DFT results

tetragonal CGe4Sn(100) surface (I-4m2, tetragonal), 3.8 Å layer with hydrogen surface passivation; HSE06 hybrid DFT; calculated band gap: 0.76 eV
beta-bismuth orthoniobate, Si(Bi) (6-fold site), on 1 of 4 sublattice sites; r²SCAN+rVV10 (remark: doubtful: it includes the strain energy of another functional's geometry); energy of substitution: -0.70 eV
tetragonal O8ScSi2Ta (I-4, tetragonal); r2SCAN meta-GGA; lattice parameter a: 4.662 Å; length of lattice vector c: 10.36 Å
Ca3MnGa3Ge2, (10-10) film, about 12 Å thick (on the ordered crystal's own axes), with Mg for the outermost Ca; DFT (PBEsol); net spin moment: 0.35 μB/atom
tetragonal GeIr3(101) surface (I4/mcm, tetragonal), slab thickness = 6.6 Å; PET-OMat-S (machine-learned potential); surface energy: 1.75 J/m²
monoclinic Cu2Ni3Sn2(010) surface (Cm, monoclinic), slab thickness = 5.8 Å; HISS; electron work function: 4.30 eV
monoclinic Mo3S10Ti2 (Cm, monoclinic), two-dimensional crystal, thickness of 2 layers; r²SCAN+D3(BJ); cleavage energy: 0.49 J/m²
tetragonal CuInNi2(100) surface (I-4m2, tetragonal), slab thickness = 5.6 Å; DFT-LDA (remark: doubtful: it includes the strain energy of another functional's geometry); surface energy: 1.96 J/m²
M-type lutetium orthotantalate, Cr(Lu), on 1 of 4 sublattice sites; BLYP; net spin magnetic moment per cell: 3 Bohr magnetons; largest atomic spin magnetic moment: 2.808 Bohr magnetons
triclinic Ni2Pd13(010) surface (P-1, triclinic), slab thickness = 12.6 Å; HISS; density of electronic states g(E) within roughly 0.2 eV on either side of the Fermi level: 0.264 states/eV per atom; electron spin polarization in an energy window around EF: -30.77 %; largest atomic spin magnetic moment: 1.611 Bohr magnetons
Ta5Ru6Pt (Immm), (001) surface, 6.3 Å film; r²SCAN+SOC; density of electronic states g(E) within roughly 0.2 eV on either side of the Fermi level: 0.837 states/eV per atom
rhombohedral AgF6Na2Sc (R3, rhombohedral), F(i)^×, supercell of 30 atoms; DD-RSH-CAM; calculated largest gap near EF: 4.199 eV; calculated energy of the lowest unoccupied state relative to the highest occupied state: 2.502 eV; net spin magnetic moment per cell: 1 Bohr magnetons; largest atomic spin magnetic moment: 0.798 Bohr magnetons
trigonal Al3AsP2 (P3m1, trigonal), V(As)^×, supercell of 24 atoms; PBEsol+D3(BJ) (remark: doubtful: the moment doesn't fit the electron count, so bands are partly filled on this k-mesh); net spin magnetic moment per cell: 0.704 Bohr magnetons; largest atomic spin magnetic moment: 0.045 Bohr magnetons
TaV5C6 (C2/m), (010) surface, 8.9 Å film; r2SCAN meta-GGA; electron work function: 4.36 eV
Cr3C (Pnma), (010) surface, 9.9 Å film; HSE06 hybrid DFT; calculated band gap: 0.00 eV
monoclinic GaMg3Zn8 (Cm, monoclinic), V(Zn)^× (site 4 of 6), 36-atom host supercell, chemical potentials taken from the elemental phases; r²SCAN+D3(BJ)-ATM; formation energy: 0.37 eV